First-principles data

gas-phase ligand exchange Co(acac)2 + Si2H6 → CoH(acac) + CH3C(O)CHC(CH3)OSiH2SiH3, acac: acetylacetonate; PW6B95-D3(BJ)//ωB97X-D3(BJ) (remark: not checked against measurements); reaction enthalpy at 298 K: 155.6 kJ/mol
protolytic elimination of HCl from Zr(OH)<sub>3</sub>Cl + H<sub>2</sub>O to form Zr(OH)<sub>4</sub> in the gas phase; PW6B95-D3(BJ)//ωB97X-D3(BJ) (remark: the same calculation in ωB97M-V missed its lab check on transition metals' reaction enthalpies); reaction enthalpy at 298 K: 41.5 kJ/mol
the gas-phase protolysis SiHI2CH3 + HI → SiHI3 + CH4; r2SCAN-D4//ωB97X-D3(BJ); reaction enthalpy at 298 K: -66.2 kJ/mol
gas-phase addition Mo((CH3)3CN)2(N(CH3)2)2 + HCl → Mo((CH3)3CNH)((CH3)3CN)(N(CH3)2)2Cl; ωB97M-V//ωB97X-D3(BJ) (remark: not checked against measurements); reaction enthalpy at 298 K: -81.6 kJ/mol; Gibbs energy of reaction at 100 °C and 1 bar: -15.6 kJ/mol; Gibbs energy of reaction at 200 °C and 1 bar: 1.3 kJ/mol; Gibbs energy of reaction at 300 °C and 1 bar: 18.0 kJ/mol; Gibbs energy of reaction at 400 °C and 1 bar: 34.5 kJ/mol
the gas-phase abstraction Nb(CH3)3Cl2 + CH3 → Nb(CH3)3Cl + CH3Cl; PW6B95-D3(BJ)//ωB97X-D3(BJ) (remark: the same calculation in ωB97M-V missed its lab check on transition metals' reaction enthalpies); reaction enthalpy at 298 K: 20.3 kJ/mol
gas-phase silylation W((CH3)3CN)2(N(CH3)2)2 + SiH4 → W((CH3)3CN)2(N(CH3)2)(SiH3) + HN(CH3)2; PW6B95-D3(BJ)//ωB97X-D3(BJ) (remark: not checked against measurements); reaction enthalpy at 298 K: 39.5 kJ/mol
ligand redistribution WOF<sub>4</sub>(g) + SiH<sub>2</sub>I<sub>2</sub>(g) → WOF<sub>3</sub>I(g) + SiH<sub>2</sub>FI(g); PW6B95-D3(BJ)//ωB97X-D3(BJ) (remark: not checked against measurements); reaction enthalpy at 298 K: -19.1 kJ/mol
the gas-phase reaction Hf(N(CH3)2)3Cp + Si(NH2)4 → Hf(N(CH3)2)3(NH2) + Si(NH2)3(cyclo[CHCHCHCHCH]), second reactant: a molecular model of an amino group; surface modeled: silicon nitride; r2SCAN-D4//ωB97X-D3(BJ) (remark: not checked against measurements); reaction enthalpy at 298 K: 127.7 kJ/mol
gas-phase formation of Ru(C2H5)Cl(CO)3 and Zn(C2H5)Cl from RuCl2(CO)3 and Zn(C2H5)2 via ligand exchange; PW6B95-D3(BJ)//ωB97X-D3(BJ) (remark: not checked against measurements); reaction enthalpy at 298 K: -110.3 kJ/mol
the gas-phase oxygen transfer Rh(hfac)(CO)2 + N2O → RhO(hfac)(CO)2 + N2, hfac: hexafluoroacetylacetonate; PBE0-D3(BJ)//ωB97X-D3(BJ) (remark: the same calculation in ωB97M-V missed its lab check on transition metals' reaction enthalpies; a species has a lower, rearranged form); reaction enthalpy at 298 K: 118.5 kJ/mol
ligand redistribution IrCl(CO)<sub>3</sub>(g) + SiH<sub>2</sub>Cl<sub>2</sub>(g) → IrH(CO)<sub>3</sub>(g) + SiHCl<sub>3</sub>(g); CCSD(T)//ωB97X-D3(BJ) (remark: not checked against measurements); reaction enthalpy at 298 K: -20.4 kJ/mol
protolytic elimination of HCl from BCl<sub>3</sub> + CH<sub>3</sub>CH<sub>2</sub>OH to form BCl<sub>2</sub>OCH<sub>2</sub>CH<sub>3</sub> in the gas phase; PW6B95-D3(BJ)//ωB97X-D3(BJ); reaction enthalpy at 298 K: -69.0 kJ/mol
gas-phase reaction CH3CH2NH2 → C2H5 + NH2; optB88-vdW//PBE0-D3(BJ) (remark: not checked against measurements); reaction enthalpy at 298 K: 343.9 kJ/mol
protolytic elimination of HF from Hf(OH)F<sub>3</sub> + H<sub>2</sub>O to form Hf(OH)<sub>2</sub>F<sub>2</sub> in the gas phase; PBE0-D3(BJ)//ωB97X-D3(BJ) (remark: the same calculation in ωB97M-V missed its lab check on transition metals' reaction enthalpies); reaction enthalpy at 298 K: 45.6 kJ/mol
protolytic elimination of CH<sub>4</sub> from BCl(CH<sub>3</sub>)<sub>2</sub> + HCl to form BCl<sub>2</sub>CH<sub>3</sub> in the gas phase; PW6B95-D3(BJ)//ωB97X-D3(BJ); reaction enthalpy at 298 K: -81.7 kJ/mol
protolytic elimination of CH<sub>4</sub> from Sn(CH<sub>3</sub>)<sub>2</sub>I<sub>2</sub> + HI to form Sn(CH<sub>3</sub>)I<sub>3</sub> in the gas phase; r2SCAN-D4//ωB97X-D3(BJ); reaction enthalpy at 298 K: -118.1 kJ/mol
the gas-phase abstraction Ir(MeCp)(chd) + F → Ir(cyclo[CH2CHCHCHCHCH])(MeCp) + HF, chd: 1,3-cyclohexadiene; PW6B95-D3(BJ)//ωB97X-D3(BJ) (remark: the same calculation in ωB97M-V missed its lab check on transition metals' reaction enthalpies); reaction enthalpy at 298 K: -192.6 kJ/mol
the gas-phase protolysis GeH3NH2 + NH3 → GeH2(NH2)2 + H2; ωB97M-V//ωB97X-D3(BJ); reaction enthalpy at 298 K: -3.6 kJ/mol; Gibbs energy of reaction at 100 °C and 1 bar: 7.3 kJ/mol; Gibbs energy of reaction at 200 °C and 1 bar: 9.6 kJ/mol; Gibbs energy of reaction at 300 °C and 1 bar: 11.5 kJ/mol; Gibbs energy of reaction at 400 °C and 1 bar: 13.2 kJ/mol
ligand redistribution NiCl<sub>2</sub>(g) + GeH<sub>4</sub>(g) → NiHCl(g) + GeH<sub>3</sub>Cl(g); ωB97M-V//ωB97X-D3(BJ) (remark: not checked against measurements); reaction enthalpy at 298 K: 76.1 kJ/mol; Gibbs energy of reaction at 100 °C and 1 bar: 64.3 kJ/mol; Gibbs energy of reaction at 200 °C and 1 bar: 60.5 kJ/mol; Gibbs energy of reaction at 300 °C and 1 bar: 56.5 kJ/mol; Gibbs energy of reaction at 400 °C and 1 bar: 52.6 kJ/mol
the gas-phase oxidative addition Rh(acac) + Cl2 → Rh(acac)Cl2, acac: acetylacetonate; r2SCAN-D4//ωB97X-D3(BJ) (remark: the same calculation in ωB97M-V missed its lab check on transition metals' reaction enthalpies; a ground state's spin is unsure); reaction enthalpy at 298 K: -397.9 kJ/mol
ligand redistribution ZrHCl<sub>3</sub>(g) + BH<sub>3</sub>(g) → ZrH<sub>2</sub>Cl<sub>2</sub>(g) + BH<sub>2</sub>Cl(g); CCSD(T)//ωB97X-D3(BJ) (remark: not checked against measurements); reaction enthalpy at 298 K: 118.4 kJ/mol
ligand redistribution HfF<sub>4</sub>(g) + BCl<sub>3</sub>(g) → HfClF<sub>3</sub>(g) + BCl<sub>2</sub>F(g); ωB97M-V//ωB97X-D3(BJ) (remark: not checked against measurements); reaction enthalpy at 298 K: -39.6 kJ/mol; Gibbs energy of reaction at 100 °C and 1 bar: -47.0 kJ/mol; Gibbs energy of reaction at 200 °C and 1 bar: -48.9 kJ/mol; Gibbs energy of reaction at 300 °C and 1 bar: -50.6 kJ/mol; Gibbs energy of reaction at 400 °C and 1 bar: -52.3 kJ/mol
ligand redistribution TiBr<sub>4</sub>(g) + TiCl<sub>4</sub>(g) → TiBr<sub>3</sub>Cl(g) + TiBrCl<sub>3</sub>(g); PBE0-D3(BJ)//ωB97X-D3(BJ) (remark: not checked against measurements); reaction enthalpy at 298 K: 0.2 kJ/mol
gas-phase oxidative addition Ru(dmbd)(CO)2 + CH3OH → RuH(CH3O)(dmbd)(CO)2, dmbd: 2,3-dimethylbutadiene; PBE0-D3(BJ)//ωB97X-D3(BJ) (remark: the same calculation in ωB97M-V missed its lab check on transition metals' reaction enthalpies; a species has a lower, rearranged form); reaction enthalpy at 298 K: 13.0 kJ/mol